melt-quenched amorphous InGaZnO4 (quench rate 3 K/ps), O atom (bonded to 3 Ga; 3.53 Å from the defect) at interstitial H (charge -1; as a hydroxyl; nearest metals Zn at 2.4 Å, Ga at 2.5 Å, In at 2.6 Å, In at 2.7 Å and Zn at 3.0 Å) by HSE06 on r2SCAN geometries (remark: such values missed their lab check; a learned potential made the glass; it may ionize in a larger cell; metals trap two of the electrons, and in HSE06 such forms are almost never as stable as charge +1; includes a lasting rearrangement of the glass) → ¹⁷O C_Q 4.60 MHz
Ru(0001) (clean surface), reaction HfCp(NMe2)3 → C11H22HfN3* + H* (by C-H scission; HfCp(NMe2)3 = (cyclopentadienyl)tris(dimethylamido)hafnium) at a full inhibitor layer of ethanethiol (bound by EtSH → C2H5S* + ½ H2; 6.3 per nm²), less one molecule per cell,, cell footprint 1.57 nm², gas pressure set to 10 Pa by transition-state theory on r2SCAN+rVV10 (remark: not checked against measurements; an unconfirmed saddle; assumes that the H is carried off; other bonds change too; the inhibitors move aside, over an unknown barrier; with estimated vibrations) → log10(r_net / s⁻¹) per site at 150 °C, competing reactions neglected -20.4, log10(r_net / s⁻¹) per site at 250 °C, competing reactions neglected -17.9, log10(r_net / s⁻¹) per site at 350 °C, competing reactions neglected -16.1
ordered Ga0.125Al0.875N (Cm, no. 8), point defect Mo_Ga, alloy with an ordered atomic arrangement by r²SCAN → minimum Mo–N interatomic distance in charge state -1 2.08 Å, molybdenum displacement from the lattice site in the -1 charge state 0.17 Å, minimum Mo–N interatomic distance in charge state -2 2.15 Å, molybdenum displacement from the lattice site in the -2 charge state 0.20 Å
α-cristobalite SiO2(101) with 4.9 Si-H per nm², etch step (*O)3SiH + HF(g) + H2O(g) → (*O)3SiF + H2(g) + H2O(g) (HF replacing H, with H2O as the proton's relay), simulation box with 1.63 nm² in-plane area by r2SCAN+rVV10 (remark: this method missed its lab check on barriers) → E_act (adsorbed reactants → TS) 1.17 eV, energy of the transition state with respect to the infinitely separated reactants 0.33 eV, ΔE‡_rev (adsorbed products → TS) 2.06 eV
amorphous HfO2, reaction Hf-O + CH3OH → Hf-OCH3 + H-O of one molecule with one Hf-O bond, at one 2.2 Å bond picked as typical, with the attacked Hf bonded to 8 O, and the leaving O to 3 Hf at angles of 103° and 144° to the bond by r2SCAN on r2SCAN+rVV10 geometries (remark: the same calculation in r2SCAN+rVV10 missed its lab check on reaction energies; a learned potential made the glass; other bonds change too; the search is unsure in glasses with a metal; the attacked bond doesn't fully break) → reaction energy ΔE referenced to the isolated molecule and the bare glass, negative if favorable 3.73 eV
a 3-atom Ru cluster on Si(111), with one H on each top Si atom, lowest form found, including any reaction with the surface by r2SCAN+rVV10 (remark: this method missed its lab check; it reacts with the surface, and a lower structure may well be missing) → Eb = [n E_adatom/slab − E_cluster/slab − (n − 1) E_slab]/n 1.15 eV, ΔE per atom relative to bulk metal 1.40 eV, cohesive energy per atom of the adsorbed cluster, including its bonding to the surface, vs. free atoms (positive = bound) 5.27 eV
Mo(110) (clean surface), pentakis(dimethylamido)tantalum adsorbed, cell footprint 1.12 nm², gas pressure set to 10 Pa by transition-state theory on rev-vdW-DF2//r2SCAN+rVV10 (remark: this method missed its lab check on desorption; the adsorbed molecule has a nearly broken bond) → log10 θ_mol,eq (fractional, non-reactive) at 250 °C 0.0